crystal & space group & system & theory & energy relative to the R3m order with 38% unlike pairs [meV/atom] \\
\hline
ordered Ga$_{0.625}$Al$_{0.375}$As & R3m & R3m order with 12% unlike pairs & SevenNet-l3i5 (machine-learned potential) & 0.475 \\